* Hg2SnTe2Se2 in P2, at 6 GPa: B1WC mean atomic volume 27.2 Å^3/atom
* Co2Si3 in P-3m1: GGA-PBEsol mean atomic volume 11.6 Å^3/atom
* AlInZn3S6 in R3m: PET-OMAD-S+D3(BJ) (machine-learned potential) mean atomic volume 19.3 Å^3/atom
* ordered Ba0.75Sr0.25O in Cmmm: GGA-PBEsol mean atomic volume 19.7 Å^3/atom
* Cu3AuAl4 in P4/mmm: r²SCAN+SOC mean atomic volume 13.7 Å^3/atom
* Mg3BeSTe3 in R3m: r²SCAN mean atomic volume 27.8 Å^3/atom
* PtMo in P-6m2: r²SCAN mean atomic volume 15.2 Å^3/atom
* ordered Ba0.5Ca0.5Si2 in C222_1: HISS mean atomic volume 23.2 Å^3/atom